DFT results

SCAN+rVV10 predicts that Si8Ge3C3Sn2 (Pm) (remark: doubtful: it includes the strain energy of another functional's geometry) has an enthalpy of mixing ΔH_mix from the R3m end members Si4C3Sn and Si4Ge3Sn of 166.3 meV/atom.